{"formula": "NH2 adsorbed on Rh(111) precovered with 4.0 C per nm²", "case": "1.01 nm² cell", "xc": "rev-vdW-DF2", "shortest bond from adsorbate N to surface Rh [Å]": 2.06, "longest N-H bond length within the adsorbate [Å]": 1.03}